We ran r2SCAN + spin-orbit coupling on triclinic silver aluminum sulfide (Ag$_{9}$AlS$_{6}$) in P1, no. 1 and found that its magnitude of the valence-band spin splitting is 33 meV, its conduction band spin-splitting energy is 0.00 meV and its spin-splitting parameter α of the conduction band is 0.13 eV Å.

We ran r2SCAN + spin-orbit coupling on monoclinic Cs$_{2}$SnI$_{4}$Br$_{2}$ in C2/m, no. 12 and found that its magnitude of the valence-band spin splitting is 0.00 meV, its valence-band spin-splitting coefficient α is 0.00 eV Å, its conduction band spin-splitting energy is 0.00 meV and its spin-splitting parameter α of the conduction band is 0.00 eV Å.